DFT results

When a free-standing (001) film of 6 cation layers cut from monoclinic (P21/c) HfO2 (with 1 HF taken up on each face per 26 Å² cell) is calculated with LDA on r2SCAN+rVV10 geometries (remark: not checked against measurements; sensitive to the arrangement of H), the magnitude of the difference between its faces' vacuum levels is 0.00 eV.
When a free-standing (111) slab of nonpolar orthorhombic (Pbcn) ZrO₂ with 5 cation layers (O exchanged for NH on both surfaces at 2 per 48 Å² each, indexed to lattice parameters 5.0, 5.6 and 5.2 Å) is calculated with r2SCAN+rVV10 (remark: not checked against measurements; the Pbcn crystal isn't quite a minimum; it may have no barrier to the lower form; sensitive to the arrangement of H; only metastable), the magnitude of the difference between its faces' vacuum levels is 0.01 eV and the change in ionisation energy from the bare film (from the bulk band edge, mean of both faces) is -0.32 eV.
When a substrate-free Hf₀.₅Zr₀.₅O₂ film with a thickness of 8 cation layers, cut parallel to the (110) plane of the polar Pca21 crystal (P ∥ c, alt. Hf/Zr planes, O swapped for NH on both sides, 3 per side per 37 Å²) is calculated with r2SCAN on r2SCAN+rVV10 geometries (remark: not checked against measurements; sensitive to the arrangement of H), the magnitude of the difference between its faces' vacuum levels is 0.00 eV.